DFT results

Task: estimate the r2SCAN ΔSCF result for an O atom (bonded to 1 Si at 1.65 Å and 1 Ta at 1.92 Å with an angle of 156°; 2.2 Å into the amorphous SiO2 from the electrode's outer plane) in a stack of TaN(001)/a-SiO2/TaN(001) stack with 4.0 extra O atoms per nm² (remark: atoms' shifts narrowly missed their lab check; one small model of the interface; the shift's zero is unsure by a few tenths of an eV).
Answer: O 1s peak shift toward higher binding energy from the average position in a-SiO2 at 3 to 5.5 Å from the metal surface -1.34 eV

Task: estimate the r2SCAN ΔSCF result for an O atom (neighbours In at 2.11 Å (which has 5 O), In at 2.12 Å (6 O), In at 2.21 Å (5 O), In at 2.32 Å (6 O)) in In-Ga-Zn oxide (amorphous, 2:1:1 metal atomic ratio) (defect-free, quenched sample 4) (remark: not checked against measurements; a learned potential made the glass).
Answer: O 1s core-level shift (CLS) from the mean O binding energy in the pristine film 0.11 eV

Q: What does HSE06 ΔSCF on r2SCAN geometries give for an O atom (neighbours Ga at 1.81 Å (which has 4 O), Ga at 1.81 Å (4 O), In at 2.46 Å (5 O); 2.62 Å from the defect) at interstitial H (charge -1; as H on metal; nearest metals In at 1.9 Å, In at 2.0 Å, Ga at 3.2 Å, Ga at 3.3 Å and Ga at 3.4 Å) in non-crystalline InGaZnO4 (remark: not checked against measurements; a learned potential made the glass; usually not the lowest form at this charge; includes a lasting rearrangement of the glass; without the cell's charged background, about 0.2 eV higher per unit of positive charge)?
A: The O 1s core-level shift (CLS) from the mean O binding energy in the pristine film is 0.18 eV.

Q: What does r2SCAN ΔSCF give for a nearest-neighbor Y_Ti–H_i pair in anatase TiO2 (charge 0, atom: O with 2 Ti at 1.91 to 1.92 Å and 1 Y at 2.24 Å, 2.2 Å from the defect) (remark: such values missed their lab check)?
A: The O 1s binding energy shift with respect to the pristine bulk is -0.28 eV, the initial-state O 1s binding-energy shift with respect to the pristine crystal is -0.32 eV and the final-state contribution to the O 1s core-level shift relative to the perfect crystal is 0.04 eV.